HfMoSi (P-62m)
functional: r²SCAN+rVV10
remark: doubtful: it includes the strain energy of another functional's geometry
formation energy: -0.67 eV/atom

Ca2MgNi4Al3 (P-4m2)
functional: LAK
remark: doubtful: it includes the strain energy of another functional's geometry
formation energy: -0.26 eV/atom

Hf4BC3 (Pm-3m)
functional: DFT-PBEsol
formation energy: -0.86 eV/atom

Sc2TiAs3 (P-3m1)
functional: TM
remark: doubtful: it includes the strain energy of another functional's geometry
formation energy: -1.26 eV/atom

Ca3In2O6 (I4/mmm)
functional: LAK
remark: doubtful: it includes the strain energy of another functional's geometry
formation energy: -2.45 eV/atom

MnPt7Si2 (I4/mmm)
functional: DFT-PBEsol
formation energy: -0.58 eV/atom

SrPtP6 (C2/m)
functional: MS2
remark: doubtful: it includes the strain energy of another functional's geometry
formation energy: -0.46 eV/atom

Sr2GeS4 (P21/m)
functional: DFT-PBEsol
formation energy: -1.46 eV/atom

Au5Al2 (C2/c)
functional: DFT (r2SCAN)
formation energy: -0.26 eV/atom

FeCo3Pd (P21/m)
functional: mBEEF
remark: doubtful: it includes the strain energy of another functional's geometry
formation energy: -0.07 eV/atom

ordered Si0.75Ge0.25C (Cm), Cm configuration, 38% heteroatomic pairs
functional: DFT (LDA)
remark: doubtful: it includes the strain energy of another functional's geometry
formation energy: -0.09 eV/atom

MgHg5Se6 (R32)
functional: MACE-MPA-0 (machine-learned potential)
formation energy: -0.29 eV/atom

tungstic oxide (P4/nmm)
functional: optB86b-vdW
formation energy: -2.30 eV/atom
measured: WO3 (monoclinic, P21/c): formation enthalpy = -842.7 kJ/mol (298 K)

C8H6N2O2Se4 (P-1)
functional: r²SCAN+D3(BJ)
formation energy: -0.10 eV/atom

Bi6TeO12 (R-3)
functional: SevenNet-l3i5 (machine-learned potential)
formation energy: -1.21 eV/atom

Sr3Pb2O7 (I4/mmm)
functional: LAK
remark: doubtful: it includes the strain energy of another functional's geometry
formation energy: -2.09 eV/atom

Ga6N3P2As (Pmm2)
functional: MS-PBEl
formation energy: -0.15 eV/atom

Ti2AuAg (Pmma)
functional: SCAN
remark: doubtful: it includes the strain energy of another functional's geometry
formation energy: -0.37 eV/atom

In2RuAlO6 (R-3)
functional: WC
remark: doubtful: it includes the strain energy of another functional's geometry
formation energy: -1.72 eV/atom

ordered In0.8Al0.2Sb (Cm)
functional: DFT (r2SCAN)
formation energy: -0.24 eV/atom

Pd3Pt3Ge8 (Pm), Pm configuration, 50% heteroatomic pairs
functional: DFT (r2SCAN)
formation energy: -0.31 eV/atom

Zr3NbAl2C2 (P-3m1)
functional: SevenNet-l3i5 (machine-learned potential)
formation energy: -0.64 eV/atom

Cu4Si (I4/m)
functional: rVV10
remark: doubtful: it includes the strain energy of another functional's geometry
formation energy: 0.02 eV/atom

HfVS4 (C2/m)
functional: TM
remark: doubtful: it includes the strain energy of another functional's geometry
formation energy: -1.26 eV/atom